Computed values

Calculations on ZnPbCs₂Br₆ (P4/mmm) with PET-OMat-S (machine-learned potential) (remark: without LO-TO splitting) yield a highest Γ-point phonon frequency of 204 cm-1.